Calculated properties

According to r2SCAN meta-GGA, Ba2InO3Cl in P4/nmm has a ρ_calc of 5.80 g/cm3, a decomposition energy (negative if stable) of -32 meV/atom and a cohesive energy per atom of 4.90 eV/atom.